DFT results

alpha-Al₂O₃ (No. 167), Nᵢ defect, minimum-energy configuration at every charge state by hybrid DFT (HSE06) (remark: the supercell may bias an open shell's anisotropy; not checked against measurements) => thermodynamic transition level ε(0/-1) relative to the valence band maximum at a hydrostatic volumetric strain of -1.5% 3.857 eV, thermodynamic transition level ε(0/-1) relative to the valence band maximum at a hydrostatic volumetric strain of +1.5% 3.908 eV, CTL (0/-1) referenced to the valence band edge, -2% in-plane biaxial strain on (001) 3.690 eV, CTL (0/-1) referenced to the valence band edge, +2% in-plane biaxial strain on (001) 3.819 eV, defect level E(0/-1) − Ev in the most stable orientation, uniaxially stressed along [100] to -1% strain 3.855 eV, defect level E(0/-1) − Ev in the most stable orientation, uniaxially stressed along [100] to +1% strain 3.899 eV
a-SiO₂ with 4.1 surface OH sites per nm², band of the O-H stretch of hydrogen-bonded OH bonded to Si (the 2nd highest in wavenumber of 3 such; one mode per cell) at the reacting site before the step O-H* + HfCl4 → O-HfCl3* + HCl, A_cell = 1.5 nm² by rev-vdW-DF2 (remark: such values missed their lab check in r2SCAN+rVV10; one small patch, and a learned potential made the glass) => harmonic frequency 3443 cm^-1
amorphous InGaZnO4, O atom (bonded to 1 In and 2 Ga; 3.46 Å from the defect) at interstitial H (charge -1; as H on metal; nearest metals Zn at 1.7 Å, Ga at 1.9 Å, In at 3.0 Å, In at 3.3 Å and Zn at 3.4 Å) by DFT (r2SCAN) (remark: such values missed their lab check; a learned potential made the glass; usually not the lowest form at this charge) => oxygen-17 quadrupolar coupling C_Q 4.61 MHz, EFG tensor asymmetry 0.58
reaction Ir(CH3CH(CH2)CH3)(CO)3* → Ir(CH3C(CH2)CH3)(CO)3* + H* on Al/Ir-terminated IrAl(110) by RPBE//rev-vdW-DF2 (remark: further bonds break past the saddle) => Ea from the adsorbed reactant 0.72 eV